Compound	Symmetry	Functional	Result	measured
Rb$_{4}$AuOI	Cmcm	r2SCAN+rVV10	5p orbital population per I atom (occupied states) 5.7; occupied I 5p band center relative to the valence band maximum -3.73 eV	-
Y$_{8}$Bi$_{3}$Te$_{4}$Se	R-3m	r2SCAN+rVV10	B$_{0}$ 66 GPa	-
LiSbSeS	Cc	r2SCAN meta-GGA	m*$_{DOS}$ (electrons) 0.56 m_0; effective DOS N$_{c}$ (T = 300 K) 1e+19 cm^-3; CB1–CB2 separation 0.23 eV; m$_{h}$ 0.15 m_0; hole density-of-states effective mass 0.71 m_0; N$_{V}$ (300 K) 1.5e+19 cm^-3	-
HfTaPd$_{6}$	P6$_{3}$/mmc	r2SCAN meta-GGA	Bader partial charge averaged over Hf sites 1.85 e; Bader partial charge averaged over Ta sites 1.58 e; Bader partial charge averaged over Pd sites -0.57 e	-
C$_{12}$H$_{13}$NO$_{4}$S	P-1	r2SCAN+rVV10	average Bader volume per C atom 9.7 Å3; average Bader volume per H atom 5.7 Å3; average Bader volume per O atom 16.4 Å3; average Bader volume per N atom 13.5 Å3; average Bader volume per S atom 6.7 Å3	-
Ca$_{5}$Al$_{2}$As$_{6}$	Pbam	r2SCAN + spin-orbit coupling	spin splitting of the valence band 0.00 meV; spin-splitting coefficient α$_{VB}$ 0.00 eV Å; conduction-band spin splitting 0.00 meV; SOC-induced spin-splitting parameter α (conduction band) 0.00 eV Å	-
NiI$_{3}$	R-3	r2SCAN+U+rVV10	formation energy from the elements -0.1 eV/atom	-
LiSn$_{2}$SbTe$_{4}$	P2/m	r2SCAN+rVV10	real relative permittivity (n² − k²) at 633 nm -10; imaginary permittivity ε″ at 633 nm 27	-
Cs3NaV2Cl9	C2/m	r2SCAN+U+rVV10	first-neighbor distance r(V–Cl) 2.38 angstrom; first-neighbor distance r(Na–Cl) 2.71 angstrom; first-neighbor distance r(Cs–Cl) 3.55 angstrom	-
La$_{6}$Si$_{2}$AsTe$_{3}$	C2/m	r2SCAN+rVV10	bare Drude plasma energy 2.65 eV; unscreened plasma energy (minimum over polarisation directions) 2.48 eV; lowest plasmon energy 13.84 eV; interband transition threshold 0.63 eV; α$_{s}$ (opaque sample) 66 %; VLT (10 nm film) 48 %	-
Nb$_{3}$Mo	P4/mmm	r2SCAN meta-GGA	formation energy from the elements -0.1 eV/atom	-
RhPt9Sn2	P4/mmm	r2SCAN meta-GGA	μ$_{0M}$ 0.19 T; electron spin polarisation at ε$_{F}$ -19 %	-
ZnBeO$_{2}$	I-42d	r2SCAN meta-GGA	m*$_{DOS}$ (electrons) 0.39 m_0; effective DOS N$_{c}$ (T = 300 K) 6e+18 cm^-3; CB1–CB2 separation 2.89 eV; m$_{h}$ 2.0 m_0; hole density-of-states effective mass 2.2 m_0; N$_{V}$ (300 K) 8e+19 cm^-3	-
MnFe2Sb2(PO4)6	R-3	HSE06 hybrid DFT	calculated band-gap energy 4.0 eV	-
V$_{4}$Ru$_{3}$Pt$_{2}$	C2/m	r2SCAN meta-GGA	3d orbital population per V atom (occupied states) 3.8; vanadium 3d band centre (filled states only, Fermi level at zero) -2.07 eV; 4d orbital population per Ru atom (occupied states) 7.3; ruthenium 4d band centre (filled states only, Fermi level at zero) -2.75 eV; 5d orbital population per Pt atom (occupied states) 8.8; platinum 5d band centre (filled states only, Fermi level at zero) -4.36 eV	-
SrPd3Hf4O12	Im-3	r2SCAN meta-GGA	bulk modulus divided by modulus of rigidity 2.18; longitudinal wave speed c$_{L}$ 6.23 km s⁻¹; shear-wave speed c$_{s}$ 3.33 km s⁻¹; average acoustic velocity 3.72 km s⁻¹; Debye temperature (Θ$_{D}$) 482 K; minimum phonon thermal conductivity 1.4 W/m-K	-
Ni$_{2}$AgGa	P4/mmm	r2SCAN meta-GGA	formation energy from the elements -0.1 eV/atom	-
Ti$_{2}$InN MAX phase	-	r2SCAN meta-GGA	plasma energy ħω_p 3.30 eV; √⟨v_F²⟩ 3.30 ×10⁵ m/s; resistivity–mean free path product (ρλ) 17.4 ×10⁻¹⁶ Ω m²; ω$_{p}$,min 3.13 eV; maximum plasma energy ħω_p 3.38 eV; ρλ product along the best axis 16.2 ×10⁻¹⁶ Ω m²	-
CoIr$_{3}$	R-3m	r2SCAN meta-GGA	bare Drude plasma energy 7.89 eV; unscreened plasma energy (minimum over polarisation directions) 6.33 eV; localised surface plasmon Q factor (−ε$_{1}$/ε$_{2}$) for 633 nm light 0.79; α$_{s}$ (opaque sample) 22 %; VLT (10 nm film) 12 %; spectral extent of optical hyperbolicity 0.00 eV	-
Ba$_{2}$IrO$_{3}$	Immm	r2SCAN meta-GGA	VLT (10 nm film) 80 %; spectral extent of optical hyperbolicity 1.97 eV; average interband ε₂ between 800 and 2500 nm 0.36	-
Sr$_{4}$CuFe$_{3}$O$_{12}$	Im-3m	r2SCAN+U	optical reflectivity R at 450 nm 35 %; optical reflectivity R at 550 nm 23 %; optical reflectivity R at 633 nm 18 %; optical reflectivity R at 650 nm 20 %	-
monoclinic CsRbTiTe₃	C2/m	r2SCAN+rVV10	5p orbital population per Cs atom (occupied states) 6.0; occupied Cs 5p band center relative to the valence band maximum -8.14 eV; 4p orbital population per Rb atom (occupied states) 6.0; occupied Rb 4p band center relative to the valence band maximum -10.79 eV; 3d orbital population per Ti atom (occupied states) 2.7; occupied Ti 3d band center relative to the valence band maximum -1.46 eV	-
TiRhIrGa	I-4m2	r2SCAN meta-GGA	B$_{0}$ 235 GPa	-
Cu$_{2}$MgMn$_{4}$(PO$_{4}$)$_{6}$	P1	r2SCAN+U	magnetic moment 0.4 Bohr magnetons per atom	-
Tl$_{2}$InVBr$_{6}$	P-1	HSE06 hybrid DFT	calculated direct band gap 1.51 eV; calculated energy gap including spin-orbit interaction 1.49 eV	-
Rb$_{3}$Ca$_{2}$BiO$_{6}$	C2/m	r2SCAN meta-GGA	single-crystal elastic constant C44 28.8 GPa; single-crystal elastic constant C55 31.8 GPa; single-crystal elastic constant C66 49.1 GPa; single-crystal elastic constant C15 -4.8 GPa; single-crystal elastic constant C25 5.3 GPa; single-crystal elastic constant C35 0.7 GPa	-
La$_{4}$RhPtBr$_{2}$	P2/m	r2SCAN+rVV10	plasma energy ħω_p 2.43 eV; √⟨v_F²⟩ 3.35 ×10⁵ m/s; resistivity–mean free path product (ρλ) 29.0 ×10⁻¹⁶ Ω m²; ω$_{p}$,min 1.01 eV; maximum plasma energy ħω_p 3.10 eV; ρλ product along the best axis 17.6 ×10⁻¹⁶ Ω m²	-
PdPt$_{4}$	Immm	r2SCAN meta-GGA	4d orbital population per Pd atom (occupied states) 9.2; palladium 4d band centre (filled states only, Fermi level at zero) -2.83 eV; 5d orbital population per Pt atom (occupied states) 8.9; platinum 5d band centre (filled states only, Fermi level at zero) -3.34 eV	-
La$_{2}$ThS$_{5}$	Pnma	r2SCAN shifted to the HSE06 gap	RI at 589 nm (along a) 2.82; RI at 589 nm (along b) 2.83; c-axis refractive index at 589 nm 2.79	-
epsilon-Ag$_{2}$V$_{4}$O$_{11}$	C2/m	r2SCAN meta-GGA	single-crystal elastic constant C11 115 GPa; single-crystal elastic constant C12 91.3 GPa; single-crystal elastic constant C13 41.3 GPa; single-crystal elastic constant C22 284 GPa; single-crystal elastic constant C23 89.0 GPa; single-crystal elastic constant C33 107 GPa	-
Sr$_{15}$Pd$_{5}$O$_{24}$	C2	r2SCAN meta-GGA	ΔE to next VB (same spin) 0.02 eV	-
ThCr2Si2-type SrPd$_{2}$Sb$_{2}$	-	HSE06 hybrid DFT	calculated band-gap energy 0.0 eV	band gap 0 eV (ThCr2Si2 type, a metal, no gap)